Within PET-OMat-S (machine-learned potential), ordered NaCl0.8Br0.2 in I4/mmm, No. 139 (on the lattice of Ag5Cl4Br) is found to have a lowest zone-center optical phonon frequency (negative if imaginary) of 44.59 cm⁻¹.
Cd5S3Se2 in R3m (-1% biaxial strain in the (0001) plane) was studied in PET-OMAD-S+D3(BJ) (machine-learned potential), where its lowest zone-center optical phonon frequency (negative if imaginary) equals 21.13 cm⁻¹.